Relaxed structures from a DFT study of these cases:
- a 2-atom Co cluster on Si0.5Ge0.5(100)-(2×1), with one H on each dimer atom
- a single Co adatom on Si0.5Ge0.5(100)-(2×1), with one H on each dimer atom
- a 3-atom Co cluster on Si0.5Ge0.5(100)-(2×1), with one H on each dimer atom

They can include metastable forms and reference structures, such as a clean host or a free molecule. Learned potentials proposed many of the starting structures, and made any amorphous part.

A slab (Co3Ge28H24Si28, net moment 3 μB), relaxed in r2SCAN+rVV10 with the first 32 atoms held:
83
Lattice="11.0667 0 0 0 11.0667 0 0 0 29.1" pbc="T T F"
H 3.598 0.842 2.015
H 9.121 0.841 2.006
H 4.704 1.916 2.021
H 10.257 1.954 2.036
H 0.807 3.582 2.037
H 6.372 3.599 2.017
H 1.93 4.685 2.029
H 7.483 4.721 2.046
H 9.133 6.326 2.044
H 3.584 6.371 2
H 4.724 7.488 2.036
H 10.237 7.505 2.044
H 0.831 9.102 2.049
H 6.342 9.119 2.042
H 1.928 10.234 2.017
H 7.467 10.225 2.018
Ge 2.767 0 2.959
Ge 8.3 0 2.959
Si 0 2.767 2.959
Ge 5.533 2.767 2.959
Ge 2.767 5.533 2.959
Si 8.3 5.533 2.959
Si 0 8.3 2.959
Si 5.533 8.3 2.959
Si 1.383 1.383 4.343
Ge 6.917 1.383 4.343
Si 4.15 4.15 4.343
Ge 9.683 4.15 4.343
Si 1.383 6.917 4.343
Si 6.917 6.917 4.343
Ge 4.15 9.683 4.343
Ge 9.683 9.683 4.343
Si 2.721 2.799 5.673
Si 0.066 5.507 5.674
Ge 5.54 5.525 5.73
Si 8.252 8.32 5.653
Si 5.528 11.063 5.71
Ge 0.013 0.036 5.783
Ge 8.333 2.736 5.816
Ge 2.758 8.28 5.761
Ge 9.58 6.821 6.903
Ge 4.058 1.348 7.017
Si 6.903 4.133 7.094
Si 1.381 4.15 7.108
Si 1.391 9.676 7.104
Ge 6.922 9.686 7.116
Ge 4.179 6.924 7.229
Si 9.722 1.376 7.254
Ge 10.935 8.217 8.278
Ge 5.478 2.75 8.392
Si 8.248 5.538 8.375
Si 2.831 10.98 8.485
Si 11.064 2.893 8.552
Ge 2.733 5.503 8.618
Si 5.637 8.292 8.594
Ge 8.262 11.038 8.686
Co 1.073 9.742 9.532
Co 10.417 0.831 9.552
Si 1.431 1.628 9.912
Ge 9.647 4.328 9.876
Si 7.057 6.89 9.863
Ge 1.289 7.022 9.911
Ge 6.763 1.453 9.99
Ge 4.247 4.109 9.981
Si 4.395 9.661 10.008
Si 9.848 9.694 9.973
Co 2.829 0.094 10.658
Si 6.103 5.129 11.11
Ge 7.795 3.352 11.154
Si 10.535 6.138 11.173
Ge 8.839 7.878 11.169
Ge 2.568 8.729 11.157
Si 5.028 0.452 11.322
Ge 3.27 2.328 11.349
Si 0.562 10.963 11.314
H 5.747 5.531 12.502
H 8.201 3.016 12.598
H 10.908 5.708 12.552
H 8.354 8.198 12.592
H 5.524 0.155 12.697
H 2.834 2.787 12.749
H 2.485 8.454 12.66
H 0.093 10.862 12.722

A slab (Co3Ge28H24Si28, net moment 1 μB), relaxed in PBEsol with the first 32 atoms held:
83
Lattice="11.0667 0 0 0 11.0667 0 0 0 29.1" pbc="T T F"
H 3.598 0.842 2.015
H 9.121 0.841 2.006
H 4.704 1.916 2.021
H 10.257 1.954 2.036
H 0.807 3.582 2.037
H 6.372 3.599 2.017
H 1.93 4.685 2.029
H 7.483 4.721 2.046
H 9.133 6.326 2.044
H 3.584 6.371 2
H 4.724 7.488 2.036
H 10.237 7.505 2.044
H 0.831 9.102 2.049
H 6.342 9.119 2.042
H 1.928 10.234 2.017
H 7.467 10.225 2.018
Ge 2.767 0 2.959
Ge 8.3 0 2.959
Si 0 2.767 2.959
Ge 5.533 2.767 2.959
Ge 2.767 5.533 2.959
Si 8.3 5.533 2.959
Si 0 8.3 2.959
Si 5.533 8.3 2.959
Si 1.383 1.383 4.343
Ge 6.917 1.383 4.343
Si 4.15 4.15 4.343
Ge 9.683 4.15 4.343
Si 1.383 6.917 4.343
Si 6.917 6.917 4.343
Ge 4.15 9.683 4.343
Ge 9.683 9.683 4.343
Si 2.717 2.796 5.68
Si 0.072 5.496 5.67
Ge 5.539 5.527 5.736
Si 8.246 8.321 5.657
Si 5.545 11.056 5.696
Ge 0.007 0.05 5.772
Ge 8.337 2.732 5.834
Ge 2.744 8.292 5.768
Ge 9.537 6.766 6.88
Ge 4.063 1.314 6.988
Si 1.358 4.138 7.123
Si 6.878 4.116 7.11
Si 1.336 9.667 7.102
Ge 6.928 9.694 7.13
Ge 4.169 6.929 7.234
Si 9.732 1.354 7.271
Ge 10.876 8.214 8.217
Ge 5.434 2.735 8.4
Si 8.217 5.52 8.397
Si 2.84 10.941 8.44
Si 11.019 2.903 8.589
Ge 2.692 5.531 8.626
Si 5.626 8.299 8.609
Ge 8.258 0.003 8.709
Co 10.471 0.732 9.477
Co 1.036 9.68 9.539
Si 1.49 1.528 9.645
Ge 9.629 4.345 9.92
Si 7.034 6.891 9.874
Ge 1.259 7.107 9.886
Si 9.832 9.675 9.907
Ge 6.741 1.463 10.009
Ge 4.181 4.096 9.98
Si 4.365 9.674 10.007
Co 2.822 0.106 10.646
Si 6.063 5.118 11.104
Ge 7.764 3.365 11.175
Si 10.528 6.187 11.164
Ge 8.821 7.897 11.173
Ge 2.51 8.827 11.213
Si 5.001 0.483 11.347
Si 0.634 10.981 11.266
Ge 3.234 2.285 11.363
H 5.702 5.527 12.507
H 8.149 3.036 12.639
H 10.919 5.77 12.557
H 8.337 8.231 12.605
H 5.48 0.147 12.731
H 2.385 8.464 12.704
H 0.088 10.895 12.663
H 2.738 2.764 12.75

A slab (Co3Ge28H24Si28, net moment 1 μB), relaxed in rev-vdW-DF2 with the first 32 atoms held:
83
Lattice="11.0667 0 0 0 11.0667 0 0 0 29.1" pbc="T T F"
H 3.598 0.842 2.015
H 9.121 0.841 2.006
H 4.704 1.916 2.021
H 10.257 1.954 2.036
H 0.807 3.582 2.037
H 6.372 3.599 2.017
H 1.93 4.685 2.029
H 7.483 4.721 2.046
H 9.133 6.326 2.044
H 3.584 6.371 2
H 4.724 7.488 2.036
H 10.237 7.505 2.044
H 0.831 9.102 2.049
H 6.342 9.119 2.042
H 1.928 10.234 2.017
H 7.467 10.225 2.018
Ge 2.767 0 2.959
Ge 8.3 0 2.959
Si 0 2.767 2.959
Ge 5.533 2.767 2.959
Ge 2.767 5.533 2.959
Si 8.3 5.533 2.959
Si 0 8.3 2.959
Si 5.533 8.3 2.959
Si 1.383 1.383 4.343
Ge 6.917 1.383 4.343
Si 4.15 4.15 4.343
Ge 9.683 4.15 4.343
Si 1.383 6.917 4.343
Si 6.917 6.917 4.343
Ge 4.15 9.683 4.343
Ge 9.683 9.683 4.343
Si 2.722 2.792 5.694
Si 0.072 5.5 5.686
Si 8.249 8.313 5.672
Si 5.541 11.061 5.716
Ge 0.012 0.051 5.806
Ge 5.541 5.524 5.756
Ge 2.735 8.297 5.792
Ge 8.335 2.733 5.86
Ge 9.546 6.772 6.926
Ge 4.069 1.32 7.037
Si 1.362 4.139 7.14
Si 6.883 4.123 7.157
Si 1.349 9.677 7.165
Ge 6.923 9.686 7.153
Si 9.731 1.359 7.319
Ge 4.168 6.932 7.272
Ge 10.875 8.228 8.293
Ge 5.441 2.744 8.471
Si 8.223 5.524 8.456
Si 2.83 10.963 8.512
Si 11.03 2.909 8.627
Ge 2.686 5.526 8.674
Si 5.628 8.302 8.662
Ge 8.254 11.06 8.758
Co 10.465 0.738 9.591
Si 1.491 1.545 9.728
Co 1.025 9.661 9.679
Si 7.029 6.89 9.941
Ge 9.633 4.336 9.992
Ge 1.248 7.081 9.981
Si 9.815 9.676 10.008
Ge 6.743 1.454 10.097
Ge 4.179 4.111 10.07
Si 4.372 9.678 10.074
Co 2.818 0.104 10.744
Si 6.058 5.141 11.211
Ge 7.767 3.362 11.285
Si 10.522 6.165 11.281
Ge 8.801 7.894 11.284
Ge 2.556 8.769 11.302
Si 0.625 11.007 11.385
Si 5.009 0.469 11.451
Ge 3.226 2.3 11.477
H 5.693 5.574 12.603
H 8.174 3.03 12.749
H 10.92 5.732 12.664
H 8.292 8.232 12.713
H 5.499 0.124 12.828
H 2.443 8.448 12.81
H 0.087 10.934 12.785
H 2.719 2.787 12.865
